| Crystal | Space group | Case | Theory | Remark | Result |
|---|---|---|---|---|---|
| tetragonal SrTiO3 | - | substitutional Hg on the Ti site (Hg_Ti), net spin 0 μB at charge +2 and 1 μB at charge +1 | HSE06 | one charge is never the lowest (negative U); depends on the cell's size; may include a distortion of the host itself; such values missed their lab check | 0 K emission peak width (FWHM) for capture of a CBM electron by the +2 charge state 0.65 eV |
| bare W(110) | - | C atom (bonded to 3 H and C; one of 2 alike) of intact adsorbed SiMe3(NEt2), coverage 0.88 per nm² | r²SCAN ΔSCF on r²SCAN+rVV10 geometries | its lab check passed, but had no case like this; the hole is probably overscreened in this small cell; a charge-transfer final state, so the main line may lie higher | EB(C 1s) (EF = 0, calibrated to one experimental line) 285.48 eV |
| CH3CH(CH3)OH* dissociation to CH3CH(CH3)O* + H* on CH2CHCH2/Mo(110) with 2.7 CH2CHCH2 species/nm² | - | 1.12 nm² cell | harmonic transition-state theory on RPBE//rev-vdW-DF2 | the barrier may be too high, as the path starts above the reactants' lowest state; may be too fast, as any rise to the separated fragments isn't counted; the reactant is unbound in this method, so this means little | log10 of the rate constant of the forward reaction in s⁻¹ at 200 °C 7.3; log10 of the rate constant of the forward reaction in s⁻¹ at 300 °C 8.3; log10 of the rate constant of the forward reaction in s⁻¹ at 400 °C 9.0 |
| the gas-phase dissociation InMe(Me-amd) → In(Me-amd) + CH3 | - | Me-amd: N,N'-dimethylacetamidinato | CCSD(T)//ωB97X-D3(BJ) | not checked against measurements | bond dissociation energy at 0 K 0.87 eV |
| AuAl2 | Fm-3m | free-standing 0.48 nm diameter [100] nanowire, 6 atoms per repeat, as Al4Au2, 300 K, current along the wire | PBEsol + non-self-consistent spin-orbit coupling on rescaled r²SCAN geometries | not checked against measurements | ballistic quantum conductance at ΔEF = -0.2 eV 1.91 G₀; ballistic quantum conductance at ΔEF = -0.1 eV 1.53 G₀; ballistic quantum conductance at ΔEF = +0.1 eV 0.940 G₀; ballistic quantum conductance at ΔEF = +0.2 eV 1.41 G₀ |
| reaction Hf(N(CH3)2)3Cp(g) + 1/2 Si2Cl6(g) → HfSi(s) + 4 C2H4(g) + 3 HCN(g) + 1/2 H2(g) + 3 HCl(g) | - | - | r²SCAN+rVV10//rev-vdW-DF2 | this method missed its lab check, putting depositions too far uphill | E_elec(products) − E_elec(reactants) 11.36 eV; reaction free energy at 200 °C with each gas at 1 bar 3.99 eV; reaction free energy at 300 °C with each gas at 1 bar 2.64 eV; reaction free energy at 400 °C with each gas at 1 bar 1.30 eV |
| heavily As-doped diamond (Fd-3m, doping concentration 5.5 × 10²¹ cm⁻³, 3.12% of C lattice sites) | - | periodic array of neutral dopants, at the undoped r2SCAN lattice, no spin-orbit coupling | HSE06 on r²SCAN geometries | this method missed its lab check | theoretical ΔEg (undoped host, same electron density, jellium background) -0.117 eV; m*_opt (undoped host + jellium, same electron concentration) 0.455 m_0; unscreened ωp of the jellium-compensated pristine host at equal electron concentration 4.10 eV |
| adsorbate-free Ag(111) surface | - | ordered monolayer of the phosphonic acid C4H11O3P (R-PO(OH)2 → RPO3* + H2, R = butyl), 3.97 molecules per nm², 2 per cell | rev-vdW-DF2 | not checked against measurements | average reaction energy per adsorbate (uncoated surface and gas as reference, negative = favourable) 0.04 eV; reaction energy per unit area relative to the uncoated surface and gas-phase molecules (negative = favorable) 0.2 eV/nm²; WF of the uncoated surface 4.80 eV |
| CoSi2 | Fm-3m | randomly placed interstitial C atoms, 5.8 per 100 lattice sites, begun on the site that a DFT search chose | PBEsol | the interstitials may not be on their most stable site | RMS atomic displacement from lattice sites 0.20 Å; peak principal strain w.r.t. the perfect crystal of equal volume, any cell, error up to 2 percentage points 1.9 %; mean number of silicon neighbours around an interstitial 2.1; mean number of cobalt neighbours around an interstitial 2 |
| Ga-Zn-O in the amorphous phase (Ga:Zn at. ratio 2:1) | - | O atom (neighbours Ga at 1.80 Å (which has 4 O), Zn at 2.03 Å (4 O), Zn at 2.06 Å (5 O), Zn at 2.14 Å (4 O)), defect-free, quenched sample 2, 1 eV broadening, energy scale calibrated to ZnO's measured peak | r²SCAN with a full core hole | not checked against measurements; a learned potential made the glass | X-ray absorption cross-section σ at O K-edge peak 1 of 3 1.02 Mb; peak absorption cross section at the oxygen K edge (2nd peak out of 3) 0.94 Mb; O K-edge NEXAFS cross section at the 3rd of 3 maxima 0.40 Mb |
| α-Al2O3 | R-3c | substitutional Zn on the Al site neighboring a H interstitial defect (Zn_Al–H_i), charge +1, spin 1/2, about C1 symmetry, nucleus: Al with 6 O at 1.84 to 1.95 Å, 1.93 Å from the atom with the most spin | DD-PBE0 on HSE06 geometries | the isotropic part lacks core polarization | isotropic ²⁷Al HFCC -15.7 MHz; ²⁷Al anisotropic hyperfine constant b (A∥ = a + 2b) 1.02 MHz |
| bare RuAl(110) | - | Ru atom (bonded to 7 C, and to 2 Al and Ru of the surface) of intact adsorbed (2,4-dimethylpentadienyl)(ethylcyclopentadienyl)ruthenium, coverage 1.00 per nm² | RPBE ΔSCF on r²SCAN+rVV10 geometries | its lab check passed, but had no case like this; partly dissociated, with a bond stretched by over 18%; its calibration, in a metal, may not carry over; less sure for a transition metal in a compound | EB(Ru 3d5/2) (EF = 0, calibrated to one experimental line) 279.84 eV |
| clean C54 TiSi2(001) surface | - | N atom (in C6H18N3Ti; bonded to 2 C and Ti) of reacted TiCp(NMe2)3 (split into C6H18N3Ti (on Si and Ti) and C5H5 (on Ti)), coverage 0.64 per nm² | r²SCAN on r²SCAN+rVV10 geometries | the thin slab distorts; the surface is metastable, as it has a lower form; other products may be lower | N Bader charge (ground state) -1.23 e |
| ordered Hf0.5Zr0.5O2 | Pc | substitutional Mg on the Hf site neighboring a H interstitial defect (Mg_Hf–H_i), net spin 1 μB at charge +2 and 0 μB at charge +1, in a metastable form at charge +1 | r2SCAN | one charge would lose its carrier to a band; such energies were too low in their lab check | vertical emission energy for radiative capture of an electron by the defect in charge state +2 3.45 eV |
| single Pd adatom on a free monolayer of MoS2, with one top S in 16 missing | - | unreacted with the surface | rev-vdW-DF2 | the same calculation in r2SCAN+rVV10 missed its lab check | adsorption energy relative to the isolated gas-phase atom (positive = exothermic) 4.20 eV |
| short-circuited metal-insulator-metal stack of Rh(110), monoclinic P21/c HfO2(001) and Rh(110) | - | 8 cation planes thick, clamped to the polar phase's lattice, twofold axis a along the polar phase's long axis, fcc Rh strained to fit the film, abrupt single-domain model | r²SCAN+rVV10 | the same calculation in HSE06 missed its lab check | average electron Schottky barrier of the top and bottom interfaces 1.72 eV; ΦBp (mean of top and bottom interfaces) 2.90 eV |
| reactant complex of the gas-phase oxidative addition Rh(C2H4)(acac) + H2S → RhH(C2H4)(acac)(SH) | - | singlet; acac: acetylacetonate | ωB97X-D3(BJ) | - | S-H internuclear distance for the bond broken in going from reactants to products 1.35 Å; S-H Mayer bond order (bond broken by the reaction) 0.95; Rh-S bond distance (bond that forms during the reaction) 2.26 Å; Mayer bond order of the new Rh–S bond made by the reaction 0.72; Rh-H bond distance (bond that forms during the reaction) 2.87 Å; Mayer bond order of the new Rh–H bond made by the reaction 0.00 |
| manganese segregated at the Rh(111)∥N-terminated wz-AlN(000-1) coincidence interface | - | one solute atom per 0.75 nm², matched at 4:3 surface cells, rotated by 30°, AlN strained by -0.1% and -0.1% | r2SCAN | not checked against measurements; an idealized interface, with no sites tried inside the AlN | minimum segregation energy over all sites, relative to a substitutional site in bulk Rh (negative if bound) -0.59 eV |
| bare ruthenium (0001) substrate | - | band of the Si-H stretch of SiH bonded to three Ru (one mode per cell) at the reacting site before the step SiH2* → SiH* + H* (earlier: SiH4 dissociates at its bond to H, then the fragment gives H to the face), 1.0 nm² cell | PBEsol | one H had left the Si atom beforehand, which the equation doesn't show | average bond length for the stretching mode 1.506 Å |
| monoclinic HfO2 | P2_1/c | substitutional Mg on the Hf site neighboring substitutional Sn on the Hf site (Mg_Hf–Sn_Hf), charge -1, spin 1/2, about C1 symmetry, nucleus: Sn with 7 O at 2.04 to 2.36 Å, part of the defect, 2.21 Å from the atom with the most spin | PBEsol on HSE06 geometries | this charge is never the stable one | net spin within the atom's Voronoi cell -0.005 electrons |
| the gas-phase ion-pair formation e⁻ + FeCpMe(CO)2 → FeCp(CO)2⁺ + CH3⁻ + e⁻ | - | - | r²SCAN-D4//ωB97X-D3(BJ) | not checked against measurements | reaction threshold energy from thermochemistry at 0 K 9.28 eV |
| Si | Fd-3m | interstitial Mo at the 90° Shockley partial, Burgers vector 1/6⟨112⟩, line along ⟨110⟩, glide plane (111), core structure: glide set, with the single-period reconstruction, one defect per 15.4 Å of line | r2SCAN | not checked against measurements | (+1/0) transition level above the bulk valence band maximum for the defect in bulk material 0.08 eV |
| MoCl4* dissociation into MoCl3* and Cl* on Si-terminated Mo3Si(110) with 14.8 preadsorbed H atoms per nm² | - | 1.35 nm² cell | optB88-vdW//rev-vdW-DF2 | the same calculation in rev-vdW-DF2 missed its lab check on clean surfaces' barriers; the saddle has no imaginary mode on a rigid slab; the layer rearranges into a higher form than its reference, and a lower one may exist | apparent activation barrier, referenced to the gas-phase reactant -2.36 eV; TS energy shift, covered minus clean surface, gas-referenced 0.68 eV |
| a free-standing (010) film of 6 cation layers cut from polar orthorhombic (Pca21) HfO2 | - | polar axis c, 2×1 cell, bare, doped with 2 Y for Hf and 1 O vacancy per 53 Å² cell, dopants in the middle layers | LDA on r²SCAN+rVV10 geometries | not checked against measurements; includes the doped film's leaving its phase | dopant formation energy with bixbyite Y2O3 as source and monoclinic HfO2 as sink -0.519 eV per Y |